Calculated properties

| formula | symmetry | case | theory | mean κ_lat at T = 300 K obtained by solving the phonon Boltzmann equation with r2SCAN force constants [W/(m·K)] | κ_lat along the lowest-conductivity axis (T = 300 K, r²SCAN) [W/(m·K)] | r2SCAN Boltzmann-transport lattice thermal conductivity anisotropy (highest/lowest direction) at 300 K | ⟨Γ/ω⟩ (phonon BTE, r2SCAN, 300 K) [%] | relative coherence contribution to the lattice thermal conductivity at 300 K (BTE, r2SCAN) [%] |
|---|---|---|---|---|---|---|---|---|
| Be2 Mg1 Se3 | No. 36 | temperature: 300 | Boltzmann equation in r2SCAN | 19.82 | 18.4 | 1.13 | 0.60 | 0.65 |